First-principles data

With r²SCAN on HSE06 geometries, we obtain for Te on P's site next to a vacancy of Ga in zinc-blende GaP (F-43m) (charge -1, spin 1/2, about Cs symmetry, nucleus: P with 3 Ga at 2.31 to 2.33 Å, 3.73 Å from the atom with the most spin, mean of 2 alike) (remark: the isotropic part lacks core polarization) an isotropic component of the phosphorus-31 hyperfine tensor of 77.1 MHz and an anisotropic part of the ³¹P hyperfine tensor, (A∥ − a_iso)/2 of 13.3 MHz.